DFT results

With r²SCAN, we obtain for Hf6Ni8Ir8Si7 (Fm-3m) a magnetic moment of 0.0 μ_B/atom.

With r2SCAN+rVV10, we obtain for Cr2UO6 (#162) a magnetic moment of 0.0 μ_B/atom.

With r2SCAN+U, we obtain for MnFeO3(OH) (#31) a magnetic moment of 0.0 μ_B/atom.

With r2SCANh, we obtain for LiCuBeS2 (#156) a magnetic moment of 0.0 μ_B/atom.

With r²SCAN, we obtain for NaPd4Si4 (#97) a magnetic moment of 0.0 μ_B/atom.

Calculations on LuBi3O4Se2 (#8) with r2SCAN+rVV10 yield a magnetic moment of 0.0 μ_B/atom.

With HSE, we obtain for K2PoO3 (#157) a magnetic moment of 0.0 μ_B/atom.

With r²SCAN, we obtain for Ba3Ir(CN)3 (#176) a magnetic moment of 0.0 μ_B/atom.

Calculations on Ni2SnSb (#187) with r²SCAN yield a magnetic moment of 0.0 μ_B/atom.

Calculations on Cs2NbVBr6 (#51) with r2SCAN+U+rVV10 yield a magnetic moment of 0.0 μ_B/atom.

Calculations on Rb2CuFeCl6 (#139) with r2SCANh yield a magnetic moment of 0.0 μ_B/atom.

With r2SCAN+rVV10, we obtain for Cs2HfTe3 (#63) a magnetic moment of 0.0 μ_B/atom.

With r²SCAN, we obtain for CoSbSe (#10) (remark: the magnetic order is undecided) a magnetic moment of 0.1 μ_B/atom.

Calculations on CsTc2As2 (#139) with r²SCAN (remark: the magnetic order is undecided) yield a magnetic moment of 0.2 μ_B/atom.

With GGA-PBE, we obtain for CaBrCl (#31) a magnetic moment of 0.0 μ_B/atom.

Calculations on V3Mn3BeSi2 (#189) with r²SCAN yield a magnetic moment of 0.0 μ_B/atom.

With r2SCAN+rVV10, we obtain for TlCrBr3 (#15) a magnetic moment of 0.0 μ_B/atom.

Calculations on HoLuS2 (#166) with GGA-PBE (remark: 4f moments left out) yield a magnetic moment of 0.0 μ_B/atom.

With GGA-PBEsol, we obtain for TmPt4Hg (F-43m) (remark: 4f moments left out) a magnetic moment of 0.0 μ_B/atom.

Calculations on rock-salt AgI with HSEsol yield a magnetic moment of 0.0 μ_B/atom.

Calculations on NaYF4 (#141) with GGA-PBE yield a magnetic moment of 0.0 μ_B/atom.

With r2SCAN+U+rVV10, we obtain for Na2CuV2F14 (P-1) a magnetic moment of 0.0 μ_B/atom.

With r²SCAN, we obtain for CrZnSbTe (R3m) (remark: the magnetic order is undecided) a magnetic moment of 0.8 μ_B/atom.

Calculations on YNi4B (Imma) with r²SCAN yield a magnetic moment of 0.0 μ_B/atom.

With r²SCAN, we obtain for Mn4Co2Ga2B (I4/mmm) a magnetic moment of 1.6 μ_B/atom.

With r²SCAN, we obtain for Ba2LaCu3O6 (#123) a magnetic moment of 0.0 μ_B/atom.

Calculations on BeP2O6 (#169) with r2SCAN+rVV10 yield a magnetic moment of 0.0 μ_B/atom.

Calculations on K2MgC4 (#134) with r²SCAN yield a magnetic moment of 0.0 μ_B/atom.

With r2SCAN+U, we obtain for LiCrGeO4 (#115) a magnetic moment of 0.0 μ_B/atom.

Calculations on CaRuRh2B2 (#65) with GGA-PBEsol yield a magnetic moment of 0.0 μ_B/atom.

With r²SCAN, we obtain for LiEuO2 (Pnma) a magnetic moment of 1.5 μ_B/atom.

With r²SCAN, we obtain for Na2Zn6O7 (#174) a magnetic moment of 0.0 μ_B/atom.